{"formula": "Cu", "sg": "Fm-3m", "case": "adsorbed atomic I on the (111) surface, unreconstructed, with the B step (close-packed, with a triangular microfacet), on the vicinal (332) surface with terraces 11.7 Å wide, one I per 7.6 Å of step, with I at the step, bonded to 2 Cu of the step's edge, 2 Cu of the terrace and 1 Cu of the step's foot", "xc": "RPBE on rescaled PBEsol geometries", "remark": "not checked against measurements", "energy relative to its best terrace site [eV]": 0.05}
{"formula": "Co (cobalt metal)", "sg": "Fm3̄m, cubic", "case": "C atom adsorption on the (111) surface, unreconstructed stepped (332), B-step geometry (close-packed, triangular microfacet), terraces of 11.3 Å, C adsorbed at the step at one per 7.3 Å, bonded Co: 1 on the terrace, 1 at the step edge, 2 at the step foot", "xc": "PBEsol", "remark": "not checked against measurements", "energy relative to its best terrace site [eV]": -0.50}
{"formula": "Mo", "sg": "Im-3m", "case": "adsorbed atomic Si on the (110) surface, unreconstructed, with the step along [1-11], on the vicinal (5 4 -1) surface with terraces 11.5 Å wide, one Si per 8.1 Å of step, with Si at the step, bonded to 2 Mo of the step's foot, 1 Mo of the terrace and 1 Mo of the step's edge", "xc": "r2SCAN+rVV10 on rescaled PBEsol geometries", "remark": "not checked against measurements", "energy relative to its best terrace site [eV]": -0.79}